DFT results

Calculations on Hf₃Mn₂Pd (space group P4/mmm) ((110) in-plane biaxial strain of +1%) with r2SCAN meta-GGA yield a lattice strain perpendicular to the (110) planes of -0.883 %.